Computed values

When Hg on C's site in C in Fd-3m (charge -1, spin 1/2, about C3v symmetry, nucleus: C with 3 C at 1.48 to 1.51 Å and 1 Hg at 1.92 Å, 3.12 Å from the atom with the most spin, mean of 3 alike) is calculated with PBEsol on HSE06 geometries (remark: a mean over unlike nuclei or directions), the ¹³C isotropic hyperfine parameter a$_{iso}$ is 1.54 MHz, the b(¹³C) (where A∥ = a + 2b) is 5.95 MHz and the spin-up minus spin-down electron count in the atom's Voronoi cell is 0.048 electrons.

When a Mo interstitial in 4H-carborundum (4H polytype, charge +1, spin 1/2, about C3v symmetry, nucleus: C with 4 Si at 1.88 Å, 5.08 Å from the atom with the most spin, mean of 3 alike) is calculated with hybrid DFT (HSE06), the ¹³C isotropic hyperfine parameter a$_{iso}$ is 4.64 MHz, the b(¹³C) (where A∥ = a + 2b) is 0.61 MHz, the spin-up minus spin-down electron count in the atom's Voronoi cell is 0.005 electrons, the integrated s spin density inside the atomic PAW sphere is 0.001 electrons and the atomic p spin population ρ$_p$ (PAW sphere) is 0.003 electrons.